Computed values

| Formula | System | Functional | Remark | Result |
|---|---|---|---|---|
| low-density non-crystalline InGaZnO4 (mass density 5.24 g/cm³) | O atom (neighbours Ga at 1.90 Å (which has 4 O), Ga at 1.93 Å (5 O), In at 2.06 Å (4 O); 2.32 Å from the defect) at an O vacancy (charge +2; the missing O was bonded to 1 In, 1 Ga and 1 Zn; nearest metals Ga at 2.1 Å, In at 2.4 Å, Zn at 2.4 Å, Zn at 2.8 Å and In at 3.2 Å) | LAK ΔSCF on r2SCAN geometries | not checked against measurements; a learned potential made the glass; without the cell's charged background, about 0.2 eV higher per unit of positive charge | core-level O 1s binding-energy shift (relative to its element's mean in the defect-free film) 0.44 eV |
| fully oxygen-covered TiN(111), with the O adatoms extending the N sublattice and a third of them carrying H | O atom (bonded to 3 Ti of the surface) of adsorbed atomic O, areal coverage of 1.08 per square nanometer | RPBE ΔSCF on r2SCAN+rVV10 geometries | not checked against measurements; an idealized termination; a bond of the surface opens | core-level O 1s binding-energy shift (relative to O bonded to 2 H in gaseous H2O, after adding the adsorbate-free surface's work function) -5.99 eV |